Simulation summary

hybrid DFT (HSE06) gives Al6C3N2 in #166 a magnetic moment per atom of 0.0 Bohr magnetons per atom. DFT (r2SCAN) gives Cs2ZrO(P2O7) in #62 a magnetic moment per atom of 0.0 Bohr magnetons per atom. DFT (r2SCAN) predicts that HfTi3N in #12 has a magnetic moment per atom of 0.0 Bohr magnetons per atom. DFT (r2SCAN) predicts that Tb5CoBi2 in #62 (remark: 4f moments left out; the magnetic order is undecided) has a magnetic moment per atom of 0.0 Bohr magnetons per atom. DFT-PBEsol predicts that ScVGe in #139 has a magnetic moment per atom of 0.0 Bohr magnetons per atom. r2SCAN+rVV10 gives Zr5Te6 in #164 a magnetic moment per atom of 0.0 Bohr magnetons per atom. DFT (r2SCAN) gives MnCo2 in #164 a magnetic moment per atom of 2.4 Bohr magnetons per atom. r2SCAN+rVV10 predicts that La2(CN2)3 in #15 has a magnetic moment per atom of 0.0 Bohr magnetons per atom. r2SCAN+rVV10 predicts that NaTmTe2 in #166 (remark: 4f moments left out) has a magnetic moment per atom of 0.0 Bohr magnetons per atom. HSEsol predicts that Ag16InGa8Al7Se32 in #82 has a magnetic moment per atom of 0.0 Bohr magnetons per atom. r2SCAN+rVV10 predicts that VMo2O8 in #12 (remark: the magnetic order is undecided) has a magnetic moment per atom of 0.1 Bohr magnetons per atom. r2SCAN+U predicts that Y24Cu7VO48 in #1 (remark: the magnetic order is undecided) has a magnetic moment per atom of 0.0 Bohr magnetons per atom. DFT (r2SCAN) gives La18Mn8AlSb36 in C2 (remark: the magnetic order is undecided) a magnetic moment per atom of 0.1 Bohr magnetons per atom. DFT (r2SCAN) gives Tb2(CN2)3 in #167 (remark: 4f moments left out) a magnetic moment per atom of 0.0 Bohr magnetons per atom. DFT (r2SCAN) gives MnSiB in #11 (remark: the magnetic order is undecided) a magnetic moment per atom of 0.0 Bohr magnetons per atom. DFT (r2SCAN) predicts that CoPd15Se32 in P-1 (remark: the magnetic order is undecided) has a magnetic moment per atom of 0.0 Bohr magnetons per atom.